Q: What does PBE+D3(BJ) give for Mo4SSe7 (space group P3m1) (-1.5% biaxial strain in the (0001) plane)?
A: The a-axis length is 3.212 Å, the c-axis lattice parameter is 25.45 Å, the calculated density is 7.074 g/cm^3, the average nearest-neighbor distance ⟨dNN⟩ is 2.498 Å, the shortest Mo–neighbor distance in the first coordination shell is 2.405 Å and the longest center-to-vertex distance in the Mo coordination polyhedron is 2.524 Å.